DFT results

Calculations on C₁₅H₁₂ClNO₂ [C2, #5] with r2SCAN+rVV10 yield a ΔHf of -0.14 eV per atom.
Calculations on FeAs₃O₉ [Cc, #9] with r2SCAN+U yield a ΔHf of -1.40 eV per atom.
Calculations on C₄H₇CdIN₂OS₂ [P2₁/c, #14] with r2SCAN+rVV10 yield a ΔHf of -0.27 eV per atom.
Calculations on Fe₆CoPd₅ [Immm, #71] with DFT-r2SCAN yield a ΔHf of -0.09 eV per atom.
With DFT-r2SCAN, we obtain for Sc₃Au₄Sn₄ [Immm, #71] a ΔHf of -0.49 eV per atom.
Calculations on FeAs4 [C2/m] with DFT-r2SCAN yield a ΔHf of -0.07 eV per atom.
Calculations on Y₃Co₁₁B₄ [P6/mmm, #191] with DFT-r2SCAN yield a ΔHf of -0.28 eV per atom.
Calculations on Sr₂Rh₃As₄ [P4mm, #99] with DFT-r2SCAN yield a ΔHf of -0.86 eV per atom.
With r2SCAN+rVV10, we obtain for SrP₂S₆ [C2/c, #15] a ΔHf of -0.73 eV per atom.
With DFT-r2SCAN, we obtain for MnAu₁₄Ge [Amm2, #38] a ΔHf of -0.01 eV per atom.
Calculations on TlHgUCl₆ [P3̄1c, #163] with r2SCAN+rVV10 yield a ΔHf of -1.55 eV per atom.
With DFT-r2SCAN, we obtain for MgSnTeO₆ [P321, #150] a ΔHf of -1.83 eV per atom.